Computed values

According to r2SCAN+U, Co3(BO3)2 kotoite (remark: the magnetic order is undecided) has a magnetic moment per atom of 0.27 μ_B/atom. At the r2SCAN+rVV10 level, Ra2BaPtPo2 in P-3m1 shows a magnetic moment per atom of 0.00 μ_B/atom. According to PBE, NbIr3 in Pm-3m has a magnetic moment per atom of 0.00 μ_B/atom. According to r2SCAN0, LiBeF3 in P21/c has a magnetic moment per atom of 0.00 μ_B/atom. At the r2SCAN level, Ir3S8 in R-3 shows a magnetic moment per atom of 0.00 μ_B/atom. At the r2SCAN+rVV10 level, Ca3Bi2I6 in R-3m shows a magnetic moment per atom of 0.00 μ_B/atom. At the r2SCAN+rVV10 level, Rb2CuVS4 in F222 shows a magnetic moment per atom of 0.00 μ_B/atom. According to r2SCAN, Tb2Au3Tl11 in P4/mmm (remark: 4f moments left out) has a magnetic moment per atom of 0.00 μ_B/atom. According to optB86b-vdW, TaNbS in P4/nmm has a magnetic moment per atom of 0.00 μ_B/atom. At the r2SCAN level, Y2Ni2Pb in Cmmm shows a magnetic moment per atom of 0.00 μ_B/atom. At the r2SCAN level, TlMn2Cl6 in Pc shows a magnetic moment per atom of 1.00 μ_B/atom. At the r2SCAN level, SrRhIrSi2 in I-4m2 shows a magnetic moment per atom of 0.00 μ_B/atom. According to r2SCAN+U, CoFeO(PO4) in Pnma has a magnetic moment per atom of 0.00 μ_B/atom. According to r2SCAN, NbNi2 in I4/mmm has a magnetic moment per atom of 0.00 μ_B/atom. According to r2SCAN+rVV10, Bi25O24Cl27 in Cm has a magnetic moment per atom of 0.00 μ_B/atom. At the r2SCAN level, CeOs3B2 in P6/mmm shows a magnetic moment per atom of 0.00 μ_B/atom. At the HSE06+D3 level, LaBiOS2 in P4/nmm shows a magnetic moment per atom of 0.00 μ_B/atom. At the HSEsol level, Ba2AgIO6 in R-3 shows a magnetic moment per atom of 0.00 μ_B/atom. According to r2SCAN, LiNi2Be8B in R3m has a magnetic moment per atom of 0.00 μ_B/atom. According to r2SCAN, Sc3Fe4AlGe in I212121 has a magnetic moment per atom of 0.78 μ_B/atom. At the r2SCAN+rVV10 level, NbSCl3 in P2/c shows a magnetic moment per atom of 0.00 μ_B/atom. At the r2SCAN level, Ti3FeB5 in P-3m1 (remark: the magnetic order is undecided) shows a magnetic moment per atom of 0.00 μ_B/atom. According to HSE06, dolomite-type SrMg(CO3)2 has a magnetic moment per atom of 0.00 μ_B/atom. At the r2SCAN+D4 level, 1T-ZrTe2 shows a magnetic moment per atom of 0.00 μ_B/atom. At the r2SCAN level, α-BiB3O6 shows a magnetic moment per atom of 0.00 μ_B/atom. According to r2SCAN, Tl2ReBr6 in Fm-3m has a magnetic moment per atom of 0.00 μ_B/atom. According to r2SCAN, Fe2Co4GaSi in P4/mmm has a magnetic moment per atom of 1.38 μ_B/atom. At the r2SCAN+rVV10 level, La3SnSe3 in P4/nmm shows a magnetic moment per atom of 0.00 μ_B/atom. At the r2SCAN level, Ti2Be3Ga in R-3m shows a magnetic moment per atom of 0.00 μ_B/atom. At the r2SCAN level, Co2TiSb in Fm-3m shows a magnetic moment per atom of 0.75 μ_B/atom. As measured, Co2TiSb (Fm-3m) has a saturation moment per atom of 0.405 μB (low temperature compared to Tc, SQUID magnetometry). According to r2SCAN, LaOs2Si2B in P4/mmm has a magnetic moment per atom of 0.00 μ_B/atom. At the r2SCAN+rVV10 level, CaNi2GaO6 in C2/m (remark: the magnetic order is undecided) shows a magnetic moment per atom of 0.10 μ_B/atom.